Compound & System & Method & Remark & Result \\
\hline
interstitially incorporated Ru in amorphous TiB$_2$ & largest interstitial voids as initial sites, relaxed, arithmetic mean over sites & RPBE on r2SCAN geometries & the same calculation in r2SCAN missed its lab check; a learned potential made the glass; the glass settled further at some sites; a lower path may be missing; single hops understate the barrier to diffusion & single-hop diffusion barrier, easiest hop 2.16 eV; dissolution energy at the saddle point of the lowest-barrier hop, relative to bulk Ru 1.15 eV \\
interstitially incorporated Si in amorphous Ti$_{42}$C$_{17}$N$_{41}$ & largest interstitial voids as initial sites, relaxed, arithmetic mean over sites & r2SCAN meta-GGA & this method missed its lab check; a learned potential made the glass; some hops don't start from their lowest state; single hops understate the barrier to diffusion & single-hop diffusion barrier, easiest hop 1.03 eV; dissolution energy at the saddle point of the lowest-barrier hop, relative to bulk Si 1.43 eV \\